crystal	space group	theory	result	measured
BaAl4O7	Pnma	the Bethe-Salpeter equation (on r2SCAN's bands)	total oscillator strength of the first bright exciton 0.15 per nm³; height of the lowest singlet exciton above the lowest triplet 119.9 meV; best-polarised oscillator strength of the first bright exciton 0.5 per nm³; binding energy of the lowest singlet exciton by the Bethe-Salpeter equation 0.724 eV; height of the first bright exciton above the lowest singlet 212 meV; separation of the lowest singlet from the first that isn't dark 112 meV	-
SnICl	Pmn2₁	rev-vdW-DF2	formation energy -0.84 eV/atom	-
CsPbBr3	P4/mbm	r2SCAN+rVV10	formation energy -1.47 eV/atom	-
Ba₂SrSi	Pnma	DFT-r2SCAN	density 3.68 g/cm³; cohesive energy 2.90 eV/atom	-
beta-plumbous oxide	-	DFT-r2SCAN	electronic permittivity 5.73; lowest optical vibration at Γ 38 cm⁻¹; highest vibration at Γ, with the longitudinal shift 529 cm⁻¹; mean frequency of the polar vibrations 39 cm⁻¹	-
SrHI	P4/nmm	DFT-r2SCAN	formation energy -1.37 eV/atom	-
orthorhombic copper diselenide	-	DFT-PBEsol	phonon-limited resistivity at 300 K along the best direction 23.38 μΩ cm; ratio of the highest to the lowest resistivity by direction 1.24; phonon-limited resistivity at 77 K by Ziman's formula 5.02 μΩ cm; rise of the phonon-limited resistivity with temperature at 300 K 0.35 % per K; Drude lifetime of the electrons at 300 K 8.1 fs; plasma energy in PBEsol 4.83 eV	CuSe2 (phase not stated): plasma energy = 5.4 eV (approximate, free-carrier part with interband transitions removed, reflectivity Drude-oscillator fit)
wurtzite-stannite Cu₂CdSiSe₄	-	DFT-r2SCAN	mean mass of the heavier carrier 0.83 mₑ	-
LuZrO₃Cl	P4/nmm	r2SCAN+rVV10	lowest optical vibration at Γ 52 cm⁻¹; highest vibration at Γ, with the longitudinal shift 677 cm⁻¹; least principal static permittivity 9.95	-
CaHg₂B₆O₁₂	C2	DFT-HSE06	volume 12.4 Å³/atom	-
PdZr₂SeS₃	Pm	DFT-r2SCAN	magnetic moment 0.00 μB/atom	-
CaBiI	P2₁/m	optB88-vdW	formation energy -1.12 eV/atom	-
Tl₄SnS₃	I4cm	r2SCAN+rVV10	density 7.96 g/cm³; energy above competing phases 48 meV/atom; cohesive energy 3.16 eV/atom	Tl4SnS3 (tetragonal, P4/ncc): density = 7.84 g/cm³
cadmium hydroxide fluoride (Cd(OH)F)	Pmn2₁	DFT-HSE06	calculated least direct gap 3.81 eV	-
ScTa₂B₄C	R3̄m	DFT-PBEsol	density 9.87 g/cm³; states at Fermi level 0.22 per eV per atom	-
AcGe₃	P6₃/mmc	DFT-r2SCAN	resistivity at 300 K 32.2 μΩ cm	-